At the r2SCAN meta-GGA level, Ag1 Ge4 La2 Pd3 (P-4m2) shows an elastic constant (C11) of 173 GPa, an elastic constant (C12) of 60.3 GPa, an elastic constant (C13) of 93.3 GPa, an elastic constant (C33) of 156 GPa, an elastic constant (C44) of 53.1 GPa and an elastic constant (C66) of 30.5 GPa.